crystal  case  functional  remark  result
Ru (0001), bare  reaction [C8H18O3P]* + Ru(tmm)(CO)3 → [C8H18O3P]Ru(tmm)(CO)2* + CO (Ru(tmm)(CO)3 = tricarbonyl(trimethylenemethane)ruthenium) at a full inhibitor layer of octylphosphonic acid (bound by OctPO3H2 → PC8H18O3* + ½ H2; 5.7 per nm²), less one molecule per cell,, 1.57 nm² supercell  rev-vdW-DF2//r²SCAN+rVV10  not checked against measurements; from a constrained structure, not a true saddle; the reference layer relaxed to a lower form  transition-state energy (relative to the separated reactants) 4.44 eV; activation barrier (from the adsorbed state) 4.99 eV
TiN(111) with a full O overlayer on the next-layer N sites, a third of it H-terminated, carrying O-MoOCl3* from MoOCl4 + O-H* → O-MoOCl3* + HCl  reaction MoOCl3* + H2 → MoHOCl2* + HCl, 0.93 nm² supercell  optB88-vdW//r²SCAN+rVV10  not checked against measurements; the precursor's own reaction is doubtful; the reference surface relaxed to a lower form  transition-state energy (relative to the separated reactants) 1.00 eV; reaction energy (from the separated reactants to the adsorbed products) 0.47 eV; reaction energy (from the separated reactants to the separated products) 0.95 eV; desorption energy of the gaseous product 0.48 eV
hydroxylated monoclinic HfO2(-111) slab with a terminal OH density of 2.3 nm⁻² and a bridging OH density of 2.3 nm⁻²  MoO2Cl2 adsorbed on a full inhibitor layer of aniline (bound by aniline + OH* → C6H6N* + H2O; 4.6 per nm²), less one molecule per cell,, 1.31 nm² supercell  r²SCAN+rVV10  not checked against measurements  molecular adsorption energy (negative if bound) -1.33 eV
W (110), bare  reaction [C6H6N]* + HfCp2Cl2 → Cl* + [C6H6N]Hf(C5H5)2Cl* (HfCp2Cl2 = dichlorobis(cyclopentadienyl)hafnium) at a full inhibitor layer of aniline (bound by aniline → C6H6N* + ½ H2; 2.7 per nm²), less one molecule per cell,, 1.48 nm² slab cell, gas phase at 10 Pa  transition-state theory on rev-vdW-DF2//r²SCAN+rVV10  not checked against measurements; from a constrained structure, not a true saddle; the product can fall back, so it assumes a further step that takes 1 s; with estimated vibrations  log10 of the net rate per site in s⁻¹, ignoring competing reactions (150 °C) -7.0; log10 of the net rate per site in s⁻¹, ignoring competing reactions (250 °C) -6.0; log10 of the net rate per site in s⁻¹, ignoring competing reactions (350 °C) -7.3
H/Si(110) (1 H on each first-layer Si)  reaction Si-H* + HfCl4 → Si-Cl* + HfHCl3, 1.25 nm² slab cell, gas phase at 10 Pa  transition-state theory on optB88-vdW//r²SCAN+rVV10  r2SCAN+rVV10 missed its lab check on sticking probabilities  log10 of the net rate per site in s⁻¹, ignoring competing reactions (150 °C) -11.6; log10 of the net rate per site in s⁻¹, ignoring competing reactions (250 °C) -9.5; log10 of the net rate per site in s⁻¹, ignoring competing reactions (350 °C) -8.0; log10 of the net rate per site in s⁻¹, ignoring competing reactions (450 °C) -6.9
hydroxylated monoclinic ZrO2(-111), with 4.5 bridging OH per nm²  reaction O-H* + Ru(EtCp)(NC4H4) → O-Ru(NC4H4)* + EtCpH (Ru(EtCp)(NC4H4) = (ethylcyclopentadienyl)(pyrrolyl)ruthenium), 1.33 nm² cell, gas at 10 Pa  transition-state theory on r²SCAN+rVV10  this method missed its lab check on sticking probabilities; a higher saddle may lie on the way  log10 of the prefactor of the reaction from the adsorbed state in s⁻¹ (250 °C) 13.3; log10 of the rate constant of the reaction from the adsorbed state in s⁻¹ (250 °C) -5.1
F-terminated amorphous Al2O3 (7.2 F nm⁻²)  reaction Ru(PhEt)(Et-chd) → Ru(PhEt)* + Et-chd (Ru(PhEt)(Et-chd) = (1-ethyl-1,4-cyclohexadiene)(ethylbenzene)ruthenium), 1.11 nm² slab cell, gas phase at 10 Pa  transition-state theory on ωB97M-V//r²SCAN+rVV10  not checked against measurements; one patch of a glass that a learned potential made; the slab has a lower form  Arrhenius activation energy of desorption of the gaseous product (250 °C) 0.44 eV; log10 of the rate constant of desorption of the gaseous product in s⁻¹ (250 °C) 12.1
amorphous Si2N2O with 1.7 NH2, 3.4 OH and 3.4 NH per nm²  reaction O-H* + Ru(PhEt)(Et-chd) → O-Ru(PhEt)(Et-chd·H)* (Ru(PhEt)(Et-chd) = (1-ethyl-1,4-cyclohexadiene)(ethylbenzene)ruthenium), 1.18 nm² cell  ωB97M-V//r²SCAN+rVV10  not checked against measurements; its edge-sharing tetrahedra may be unusually reactive; one patch of a glass that a learned potential made; the slab has a lower form  reaction energy (from the separated reactants to the adsorbed products) -0.50 eV
methylated amorphous SiO2 with 2.8 Si-CH3/nm² and 1.4 OH/nm² (model of SiOCH)  reaction O-H* + Ni(dmap)2 → O-Ni(dmap)* + Hdmap (Ni(dmap)2 = bis(1-dimethylamino-2-propoxo)nickel) at a full inhibitor layer of (dimethylamino)trimethylsilane (bound by SiMe3(NMe2) + H* → SiC3H9* + C2H7N; 0.7 per nm²), 1.45 nm² supercell  r²SCAN+rVV10  not checked against measurements; an unconfirmed saddle; one patch of a glass that a learned potential made; the slab may have a lower form  transition-state energy (relative to the separated reactants) -0.14 eV; activation barrier (from the adsorbed state) 0.75 eV; shift of the transition-state energy by the inhibitor (inhibited less uninhibited surface, each at its best site) 0.74 eV
Si0.5Ge0.5(100) with Si–Ge dimers each carrying OH on the Si and H on the Ge, the OH alternating sides along the row  reaction HfCl4 → HfCl3* + Cl* (opening one of the surface's Si-Si bonds), 1.22 nm² supercell  r²SCAN+rVV10  this method missed its lab check on barriers; a lower path may exist; one random arrangement of the alloy  activation barrier (from the adsorbed state) 2.80 eV; transition-state energy (relative to the separated reactants) 1.58 eV
amorphous WO3 with 4.1 OH per nm² (a model of tungsten's native oxide), carrying the product of O-H* + Ru(dmpd)2 → O-Ru(dmpd)* + Hdmpd  H2 adsorbed, 1.46 nm² slab cell, gas phase at 10 Pa  transition-state theory on r²SCAN+rVV10  not checked against measurements; one patch of a glass that a learned potential made; the precursor's own reaction is doubtful  log10 of the equilibrium fractional coverage by the intact molecule, ignoring reactions (250 °C) -6.1
bare Cu(111) versus AlN(0001), with NH2 on three in four of the top Al atoms and NH3 on the rest  initial uptake of (cyclopentadienyl)trimethoxohafnium with no inhibitor, precursor at 10 Pa  transition-state theory on rev-vdW-DF2//r²SCAN+rVV10 (no better than guessing on published processes)  this method missed its lab check on sticking probabilities; first steps on ideal surfaces, not a film's selectivity; this approach missed its lab check on selectivity; uptake on AlN may be too low  log10 of the uptake rate on Cu(111) over that on AlN (150 °C) 11.0; log10 of the uptake rate on Cu(111) over that on AlN (250 °C) 9.2